{"formula": "Cu4MgSn", "sg": "C2/m, monoclinic", "xc": "PET-MAD-S 1.6 (machine-learned potential)", "formation energy [eV atom⁻¹]": 0.0}
{"formula": "Cu2O4SnZn", "sg": "P1, triclinic", "xc": "HSE", "mass per unit volume [g/cm³]": 6.165, "mean nearest-neighbor separation [Å]": 1.889, "a-axis length [Å]": 6.357, "unit-cell edge length b [Å]": 7.533, "unit-cell parameter c [Å]": 7.568}
{"formula": "C2GaOTi4", "sg": "P-6m2, hexagonal", "xc": "GGA-PBEsol", "volume [Å3/atom]": 12}
{"formula": "Br4Cl2Ga2Pd", "sg": "I4/mmm, tetragonal", "xc": "PET-OMAD-S (machine-learned potential)", "volume [Å3/atom]": 25}
{"formula": "AsCaRu", "sg": "P4/nmm, tetragonal", "case": "lattice fixed to that of BaRuAs", "xc": "HSE06+D3(BJ)", "DOS near EF (about ±0.2 eV) [states/eV per atom]": 0.466, "elastic tensor component C11 [GPa]": 115.1, "elastic tensor component C12 [GPa]": 18.06, "elastic tensor component C13 [GPa]": -10.61, "elastic tensor component C33 [GPa]": -8.67, "elastic tensor component C44 [GPa]": 2.56}
{"formula": "Al2AsIn4P3Sb2", "sg": "R3, rhombohedral", "case": "-0.75% (10-10) biaxial strain", "xc": "PET-OMat-S+D3(BJ) (machine-learned potential)", "volume [Å3/atom]": 27}
{"formula": "S3SeVZr", "sg": "Pm, monoclinic", "case": "under uniaxial strain of -1.5% in the [010] direction", "xc": "PBEsol+DMFT", "maximum PM-phase persistent d-shell moment [μB]": 0.920, "max. instantaneous d moment [μB]": 1.935, "quasiparticle mass renormalisation": 1.746}
{"formula": "AlMnPd6", "sg": "P4/mmm, tetragonal", "xc": "r²SCAN", "bulk modulus B0 [GPa]": 170}